CdI2-type MgBr2 (P-3m1), biaxially strained by -0.5% in the (0001) plane by PBEsol+D3 → calculated widest gap near the Fermi level 4.676 eV, calculated gap between filled and empty levels 4.676 eV [measured: unstrained MgBr2 (P-3m1): band gap 8.2 eV]
Ta2WCN2 (Amm2), (010) surface, 8.8 Å thick film by r2SCAN → density of states within about 0.2 eV of the Fermi level 0.450 states/eV per atom
PdPtSTe (R3m) by r2SCAN+D3(BJ) → formation energy -0.29 eV per atom
Cu4OS (P-43m) by LDA (remark: doubtful) → mean electronic relative permittivity 9.766